DFT results

1. Zr3S5Se (Cm): rVV10 (remark: without LO-TO splitting) highest zone-center phonon 315 cm-1